First-principles data

Pca2_1 Hf0.5Zr0.5O2(001) ferroelectric capacitor with Rh(001) electrodes under short-circuit boundary conditions, tFE = 8 cation layers, ordered alloy, Rh (FCC) strained to match the FE, single domain, abrupt metal/FE interfaces, P = 0 for cubic fluorite by r²SCAN+rVV10 (remark: not checked against measurements; the electrode is strained by up to 6.2%; an electrode reconstructed) → out-of-plane E-field in the film (negative if depolarizing) 2.2 MV/cm
short-circuited Au/KNbO3/Au heterostructure (tetragonal P4mm film, all layers (001)-oriented), 17 cation planes thick, ending in NbO2, fcc Au strained to fit the film, abrupt single-domain model by PBEsol on r²SCAN+rVV10 geometries (remark: not checked against measurements; sensitive to the k-mesh; carriers spilled into the film in r2SCAN+rVV10, so barriers and fields reflect a pinned band edge, not the interface) → out-of-plane E-field in the film (negative if depolarizing) -0.1 MV/cm
(001)-oriented SrRuO3/P4mm-PbTiO3/SrRuO3 heterostructure with SrO-terminated electrodes under short-circuit boundary conditions, 17-cation-layer film, TiO2 termination, biaxial epitaxial strain of -3%, SrRuO3 (cubic perovskite) strained to the film lattice, abrupt monodomain model by r²SCAN+rVV10 (remark: not checked against measurements; sensitive to spin; carriers spilled into the film in r2SCAN+rVV10, so barriers and fields reflect a pinned band edge, not the interface) → out-of-plane E-field in the film (negative if depolarizing) -8.1 MV/cm
MoN/o-ZrO2/MoN stack in short circuit ((111)-oriented Pca2_1 film, N-terminated (0001) electrodes), 6-cation-layer monodomain film, abrupt interfaces, NiAs-type MoN electrodes strained to match, cubic fluorite as the polarization reference by PBEsol on r²SCAN+rVV10 geometries (remark: not checked against measurements; an electrode reconstructed; the film became distorted at an interface) → out-of-plane E-field in the film (negative if depolarizing) -1.7 MV/cm